Cd1 Ge1 K2 S4 (#121)
functional: PBEsol+D3(BJ)
remark: doubtful
reciprocal of the direction-averaged inverse hole effective mass: 0.896 mₑ

Ca1 Cd1 O7 V2 (#5)
functional: hybrid DFT (HSE06)
remark: doubtful: two programs disagree under PBEsol
reciprocal of the direction-averaged inverse hole effective mass: 3.229 mₑ